Simulation summary

| compound | space group | case | lab value | method | remark | result |
|---|---|---|---|---|---|---|
| GaNF | C2/m, #12 | - | - | HSE06+BSE | - | electron–hole binding energy of the lowest direct excitonic state 0.983 eV; EX (lowest bright state) 3.153 eV; refractive index at 589 nm including excitonic effects 2.239 |
| Nb2Fe3Mo | R-3m | - | - | PBEsol | - | calculated E_gap 0.0 eV |
| strontium rhodium arsenide SrRhAs | P2_13, #198 | - | - | rMS-RPBEl | - | volume per atom 24 Å³/atom |
| intermetallic ScCo2Sn | Fm-3m, #225 | - | - | HSE12s | - | calculated E_gap 0.0 eV |
| molybdenum germanide Mo3Ge | P6_3/mmc, #194 | - | Mo3Ge (A15, Pm-3n): band gap = 0 eV (a metal, no gap) | PBEsol+SOC | - | calculated E_gap 0.0 eV |
| magnesium scandium aluminum telluride MgScAlTe4 | I-4, #82 | uniaxial strain ε = +1% along [110] | - | PBEsol | - | strain-induced change in total energy 0.317 meV per atom; uniaxial stress (tension positive) 0.310 GPa |
| ordered Cd0.5Zn0.5Se | P3m1, #156 | ε_biax = -3.6% in the (0001) plane | - | PET-OMat-S+D3(BJ) (machine-learned potential) | - | volume per atom 24 Å³/atom |
| titanium palladium telluride TiPdTe4 | Cm, #8 | - | - | r2SCAN+rVV10 | - | average DOS within approximately ±0.2 eV of the Fermi level 0.361 states/eV per atom |
| trititanium aluminide | Pm-3n, #223 | - | Ti3Al (P63/mmc): band gap = 0 eV (metallic, no gap) | HSE06 | - | calculated E_gap 0.0 eV |
| kotulskite (palladium monotelluride) | P6_3/mmc, #194 | - | - | optB88-vdW | - | lowest zone-centre optic mode frequency (negative when imaginary) 70.26 1/cm |
| M'-type lutetium tantalate | - | ε_biax = +2% in the (100) plane | - | mBJ | doubtful | me* 2.76 m_0 |
| ZnIn2GeO6 | R3, #146 | - | - | vdW-DF-C09 | - | me* 0.18 m_0 |